First-principles data

Na9O3(PO4) in I4/m, #87
functional: r2SCAN
net magnetic moment μ: 0.00 μB/atom

RuSi2 in C2/m, #12, (100) surface plane
functional: r2SCAN
electron work function: 4.64 eV